Calculated properties

1. the aqueous cleavage of the Mo-O bond of MoO2(OH)-OMoO2OH (a cluster model of MoO3) by acetic acid, 3 further explicit waters, etchant at 1 mol/L, a path on which the metal first binds the new group: r2SCAN-D4/SMD//B3LYP-D4 (remark: this method missed its lab check; the metal has fewer neighbors than in many solids, so may react far more easily than its film; the metal may hold too few waters; ωB97M-V's barriers on metals are below measured ones; forms with a further bridge, which can be much lower, were left out) activation free energy at 25 °C (largest rise from the reactants or any earlier minimum) 34.6 kJ/mol, log10 of the per-bond transition state theory rate in s⁻¹ at 25 °C in 1 M etchant 6.7